Computed values

Q: What does mBEEF give for a 2D sheet of Zr$_2$S$_3$Se (Pmn2$_1$) (1-layer slab)?
A: The CBM depth below vacuum is 5.40 eV.